Computed values

formula & symmetry & system & functional & remark & result \\
\hline
RuCo$_4$Ni$_2$ & I4mm & neutral $\mathrm{Va_{Ru}}$ defect, 35-atom simulation cell & DFT (r2SCAN) & - & average displacement of first-nearest-neighbor atoms away from the defect site -0.073 angstrom; displacement d$_{max}$ of the most displaced host atom 0.238 angstrom \\
PtSSe & C2/m & two-dimensional crystal, thickness 1 layer & DFT (r2SCAN) & - & ionisation energy 6.2 eV \\
WSeTe & C2/m & - & HSE06+D3(BJ) & - & density of states within about 0.2 eV of the Fermi energy 0.172 states/eV per atom \\
ZrNi$_4$In & F-43m & $\mathrm{Cd_{In}}$ defect, 1 of 4 replaced & DFT (r2SCAN) & - & energy of substitution 0.2 eV \\
Ga$_6$PAs$_5$ & Pmm2 & - & DFT (r2SCAN) & - & a 3.980 angstrom; unit cell dimension b 11.96 angstrom; c lattice constant 5.625 angstrom \\
SrH$_2$S$_2$ & P-3m1 & neutral $\mathrm{Va_{Sr}}$ defect, 45-atom simulation cell & rVV10 & doubtful: the moment doesn't fit the electron count, so bands are partly filled on this k-mesh & total magnetic moment per cell 1.89 μ_B; maximum site-projected spin moment 0.053 μ_B \\
Pd$_{11}$In$_5$ & P2/m & neutral $\mathrm{Va_{Pd}}$ defect (site 2 of 7), 32-atom supercell, In-rich conditions & hybrid DFT (HSE06) & doubtful: it includes the strain energy of another functional's geometry & defect formation energy 0.5 eV \\
MgTiZn$_2$ & Fm-3m & (110) face, film 8.9 angstroms in thickness & DFT (LDA) & - & work function 4.6 eV \\